SrPdPt (Imma); PET-OMat-S (machine-learned potential); E$_f$: -0.76 eV/atom
ZrHfS$_2$Te$_2$, neutral antisite Zr on the Hf sublattice (Zr$_{Hf}$) in a sheet, periodic cell with 36 atoms; DFT-PBEsol (remark: doubtful); electron affinity (EA): 4.60 eV
InAs, thin film exposing the (110) face, thickness ≈ 13 Å, P substituted for the outermost As; DFT-PBE; calculated E$_{gap}$: 0.49 eV
FeMn, thin film exposing the (101) face, slab thickness ca. 8 Å, Miller indices {111} referred to the underlying cubic lattice; DFT-PBEsol (remark: doubtful); DOS near E$_F$ (about ±0.2 eV): 1.401 states/eV per atom
WNb$_2$TaO$_8$ (Cmm2), Sb-on-Nb substitution (Sb$_{Nb}$) (site 2 of 2), 12.5% Sb substitution; DFT-PBE; DOS near E$_F$ (about ±0.4 eV): 0.358 states/eV per atom
Zn$_4$CdS$_5$ (Cm), neutral Zn vacancy (V$_{Zn}$) (site 4 of 4), 30-atom host supercell, chemical potentials taken from the elemental phases; DFT-PBEsol; E$_f$: 4.16 eV
TiWC2 (R-3m); DFT (LDA); mean atomic volume: 9.8 Å³ per atom
SnCuS2 (P4mm); rev-vdW-DF2; lattice parameter a: 4.666 Å; unit-cell edge length c: 3.680 Å; mass per unit volume: 5.106 g/cc; mean NN distance: 2.450 Å; mean interlayer d-spacing: 3.680 Å
Pt5HgP (P4/mmm); DFT (r2SCAN); lattice parameter a: 3.934 Å; unit-cell edge length c: 7.195 Å
HfO$_2$ (P4$_2$/nmc), (100)-oriented surface, t$_{film}$ = 5.3 Å; DFT-PBEsol; γ$_{surf}$: 1.91 J/m²
NbTa (Cmmm); WC; DOS near E$_F$ (about ±0.2 eV): 1.386 states/eV per atom; average band velocity magnitude at E$_F$: 5.445 10⁵ m/s
SnS$_2$ (I-42d), (110)-oriented surface, t$_{film}$ = 7.8 Å; HSE06@PBE; VBM depth below vacuum: 7.27 eV; vs measured: SnS2 (P-3m1): ionisation energy 6.54 eV
AlBN$_2$ (P3m1), Ge-on-Al substitution (Ge$_{Al}$), site fraction 1/9; DFT-PBE (remark: doubtful: it includes the strain energy of another functional's geometry); ΔE$_{sub}$: 5.40 eV
NbTiZrN$_3$ (Imm2); DFT (r2SCAN); DOS near E$_F$ (about ±0.4 eV): 0.393 states/eV per atom
Ge₂TeSSe₂, sheet; DFT (r2SCAN) (remark: doubtful); ΔE$_{mix}$ vs. isostructural 2D GeSSe and 2D GeTeSe: 20.68 meV atom⁻¹
HgCd$_2$SeTe$_2$ (P3m1), Mn-on-Cd substitution (Mn$_{Cd}$) (next to 1 Se and 3 Te), site fraction 1/8; hybrid DFT (HSE06); calculated largest eigenvalue gap in the neighborhood of the Fermi level: 0.317 eV; calculated gap between the highest occupied and lowest unoccupied levels: 0.317 eV; net magnetic moment of the simulation cell (spin only): 4.999 Bohr magnetons; largest atomic spin magnetic moment: 4.454 Bohr magnetons
ZrHfN$_2$ (P4/mmm), (110)-oriented surface, t$_{film}$ = 9.1 Å; PET-OMAD-S (machine-learned potential); γ$_{surf}$: 1.41 J/m²
In2Ga3AlP6 (Cm), Si substituting for P (site 6 of 6), 16.7% Si; DFT-PBEsol; lattice parameter a: 20.80 Å; b-axis lattice constant: 3.878 Å; unit-cell edge length c: 6.585 Å; ⟨d$_{NN}$⟩ (dopant site, 4-fold coordination): 2.457 Å; relative change in volume per atom: 1.380 %
SnNb$_3$ (Pm-3m), (111)-oriented surface, t$_{film}$ = 9.6 Å; DFT-PBE; γ$_{surf}$: 1.65 J/m²
Al$_2$NP (R-3m), (11-20)-oriented surface, t$_{film}$ = 6.3 Å; DFT (LDA); DOS near E$_F$ (about ±0.2 eV): 0.146 states/eV per atom
ZrHfPb$_2$O$_6$ (P4/mmm); DFT-PBEsol; direction-averaged optical dielectric constant: 6.830
CaBa$_2$F$_6$ (P-3m1), (11-20)-oriented surface, t$_{film}$ = 6.3 Å; DFT-PBEsol; electron affinity (EA): 0.82 eV
PdNi$_3$GeSi$_3$ (Pm); DFT (r2SCAN); DOS near E$_F$ (about ±0.4 eV): 0.275 states/eV per atom
hexagonal La$_2$O$_3$, Sr-on-La substitution (Sr$_{La}$), 16.7% Sr substitution; r2SCAN+D4 (remark: doubtful); net magnetic moment of the simulation cell (spin only): 0.001 Bohr magnetons; largest atomic spin magnetic moment: 0.000 Bohr magnetons